| crystal | space group | case | method | remark | result | lab value |
|---|---|---|---|---|---|---|
| 4H-ZnS | P63mc | started as P63mc | PBE | - | formation energy -0.80 eV/atom | ZnS (sphalerite, F-43m): formation enthalpy = -206 kJ/mol (298 K) |
| Cs$_2$SrV$_4$O$_{12}$ | No. 123 | ε = +3% along [001], all other strain components zero | GLLB-SC | - | mean electron effective mass 3.26 m_e | - |
| Rb$_2$HgF$_4$ | No. 139 | at p = 0.5 GPa | PET-OMAD-S (machine-learned potential) | - | volume 20.2 Å³/atom | - |
| CaZnPt3O8 | R3m | - | MACE-MPA-0 (machine-learned potential) | without LO-TO splitting | highest zone-center phonon frequency 596 cm-1 | - |
| AgMg$_2$OH$_3$ | No. 123 | - | PBE | - | density of states within about 0.2 eV of the Fermi level 0.074 states/eV per atom | - |
| MgZnTe2 | P3m1 | - | LDA | - | calculated smallest direct gap 1.017 eV | - |
| Li$_2$BiCoO$_4$ | No. 8 | - | PBE+U | - | lattice constant a 20.19 Å; lattice constant b 3.199 Å; lattice constant c 5.617 Å; β of the conventional cell 97.10 ° | - |
| In$_2$SbAs | No. 115 | biaxially strained by +3% in the (001) plane | PBE | - | lattice constant a 4.675 Å; lattice constant c 6.198 Å; density 5.226 g/cm³; mean distance to the nearest neighbour 2.777 Å; shortest distance from Sb to its first shell of neighbours 2.863 Å; longest distance from Sb to its first shell of neighbours 2.863 Å | - |
| cristobalite-like BPO$_4$ | - | biaxially strained by -0.8% in the (001) plane | HSE06@PBE | - | calculated band gap 9.45 eV | - |
| WMo$_3$Se$_8$ | No. 187 | -1% strain applied along the [1$\bar{1}$00] axis | PBE+D3(BJ) | - | lattice constant a 3.255 Å; lattice constant c 25.53 Å; density 7.776 g/cm³; mean distance to the nearest neighbour 2.521 Å; shortest distance from W to its first shell of neighbours 2.527 Å; longest distance from W to its first shell of neighbours 2.534 Å | - |
| Sn$_4$S$_7$Se | No. 156 | - | LDA | - | calculated smallest direct gap 0.995 eV | - |
| Sc$_4$GaN$_5$ | No. 166 | same cell size and shape as Sc$_4$InN$_5$ | PBE | - | calculated smallest direct gap 1.384 eV | - |